Task: estimate the r2SCAN+D3(BJ) result for MgCaZn3Te5 in Imm2.
Answer: calculated min. direct gap 1.917 eV

Q: What does HISS give for Al3N2P in I-4m2?
A: The calculated min. direct gap is 2.014 eV, the Voigt–Reuss–Hill shear modulus is 88.67 GPa, the aggregate Young's modulus Y (VRH) is 225.1 GPa, the elastic stiffness c11 is 315.3 GPa, the elastic stiffness c12 is 60.21 GPa and the elastic stiffness c13 is 132.8 GPa.

Task: estimate the PBEsol0 result for Li2NaTaS4 in P-42m (+4.5% biaxial strain in the (001) plane).
Answer: calculated min. direct gap 5.066 eV

Q: What does PBEsol give for Cd₃MgSeTe₃ in No. 156 (+0.75% strain applied along the [11-20] axis)?
A: The calculated min. direct gap is 0.519 eV.

Task: estimate the HSE06 result for AlScPAs in No. 160 (-1% equibiaxial strain in (11-20)).
Answer: calculated min. direct gap 2.207 eV

Q: What does SCAN+rVV10 give for CaB₂O₄ in No. 66?
A: The calculated min. direct gap is 6.034 eV.

Task: estimate the HSE06 result for Al₂GaP₂As in No. 156 (+0.75% equibiaxial strain in (0001)).
Answer: calculated min. direct gap 2.436 eV

Q: What does DD-PBE0 give for Na₄Br₂IClF₄ in No. 38?
A: The calculated min. direct gap is 4.986 eV.